{"formula": "MgGa₂SiN₄", "sg": "I4̄2m", "xc": "r2SCAN", "frequency of the strongest Raman-active phonon [1/cm]": 595, "strongest Raman peak area as % of total spectral area": 36, "absolute Raman efficiency of the dominant peak [×10⁻⁹ per cm per sr]": 37, "differential Raman cross section per unit volume summed over all lines [×10⁻⁹ per cm per sr]": 100, "Tr(ε∞)/3": 4.78}